Computed values

The recoil ejection of HfCl2 from the surface of amorphous HfO2 with 6.7 OH per nm², then modified (added HCl: 5.0 per nm²) (centre-of-mass kick of 7.127 eV on HfCl$_2$ along the outward normal, anchored by 4 Hf-O and 1 Hf-Cl bonds, Hf 1.85 Å under the highest atom, 1.19 nm² cell, 0 K, one trajectory, fragment defined as the kicked atoms plus attached ligands, excluding any that came off) was studied in r²SCAN molecular dynamics (remark: may be off, as the trajectory didn't conserve energy well; a learned potential made the glass), where its peak restoring force F$_{max}$ on the ejecting fragment equals 5.35 eV/Å and its height of the departing fragment above its starting position at the greatest restoring force equals 0.64 Å.